A hydrogen-on-germanium substitution (H<sub>Ge</sub>) in ordered Ge<sub>0.25</sub>Si<sub>0.75</sub> (P-4m2) (ordered phase of the alloy) was studied in HSE06 hybrid DFT, where its distance between H and its nearest neighbor Si in the -1 charge state equals 1.49 Å and its displacement of H from the lattice site in charge state -1 equals 1.07 Å.